First-principles data

Task: estimate the DFT (PBEsol) result for the (110) surface plane of ordered Ga0.5Al0.5Sb (space group I-42d) (d_slab = 17.4 Å).
Answer: E_vac − E_CBM 4.1 eV

Task: estimate the HSE06 hybrid DFT result for the (010) surface of LaScNiS3 (space group P21/m) (9.3 Å film).
Answer: E_vac − E_CBM 4.1 eV